Simulation summary

At the LAK on r²SCAN geometries level, an O atom (neighbours Ga at 1.79 Å (which has 3 O), Zn at 1.93 Å (5 O), Zn at 2.06 Å (6 O); 2.81 Å from the defect) at an O vacancy (charge +1; the missing O was bonded to 1 In, 1 Ga and 2 Zn; nearest metals Ga at 1.9 Å, Zn at 2.2 Å, Zn at 2.3 Å, In at 2.4 Å and Zn at 3.3 Å) in amorphous-phase InGaZnO<sub>4</sub> (remark: not checked against measurements; a learned potential made the glass; it may ionize in a larger cell; this form is never the stable one in HSE06) shows an oxygen-17 isotropic hyperfine coupling (HFC) of -42.2 MHz, a principal ¹⁷O HFCC (smallest in magnitude) of -33.0 MHz, a principal ¹⁷O HFCC (middle in magnitude) of -33.3 MHz and a ¹⁷O hyperfine principal value (largest in magnitude) of -60.3 MHz.